formula	space group	case	theory	remark	surface energy [J/m2]
tetragonal VTi4N4(001) surface	I4/m	-	DFT-r2SCAN	-	1.66
orthorhombic In2PtCa(130) surface	Cmcm	-	r²SCAN+rVV10	-	1.06
Chevrel-phase Mo3Te4(01-12) surface	-	-	DFT-r2SCAN	-	0.37
orthorhombic IrHoSi2(100) surface	Cmcm	-	DFT-r2SCAN	-	1.66
tetragonal AuHf2(105) surface	I4/mmm	-	DFT-r2SCAN	-	1.88
NaCu4Sb2	R-3m	(0001) surface	r²SCAN+rVV10	-	0.47
hexagonal InTi2C(10-11) surface	P63/mmc	-	DFT-r2SCAN	-	2.03
GdBO3	C2/c	(010) surface	DFT-r2SCAN	-	0.86
SrZn4O5	P3m1	(11-22) surface	DFT-r2SCAN	perhaps lowered by a distortion	0.52
rhombohedral GaCdAsS(11-20) surface	R3m	-	DFT-r2SCAN	-	0.54
W3Fe3C	Fd-3m	(111) surface	DFT-r2SCAN	-	2.62
coloradoite (mercury telluride)	-	(210) face	r²SCAN+rVV10	-	0.35